formula & space group & system & method & remark & result \\
\hline
HfH2S2 & C2/m & - & HSE06+D3(BJ) & doubtful: the cell may not be fully relaxed & Γ-point frequency of the computational cell's topmost phonon branch 4289 cm^-1 \\
ordered Ga$_{0.75}$Al$_{0.25}$As$_{0.25}$Sb$_{0.5}$P$_{0.25}$ & Pm & - & HSE06 & - & Γ-point frequency of the computational cell's topmost phonon branch 410.7 cm^-1; Ga$_3$AlAsSb$_3$–Ga$_3$AlAsP$_3$ mixing energy (Pmm2 endmembers as reference) 19.33 meV per atom \\
CuCN$_2$ & Cmcm & - & r2SCAN & doubtful: the cells may be in different spin or electronic states, so their differences needn't come from the stated change & Γ-point frequency of the computational cell's topmost phonon branch 1974 cm^-1 \\
Ga$_2$CoSe$_4$ & I$\bar{4}$2m & on the lattice of MnGa2Se4 & r2SCAN & - & Γ-point frequency of the computational cell's topmost phonon branch 283.0 cm^-1; largest on-site spin moment 2.417 μB \\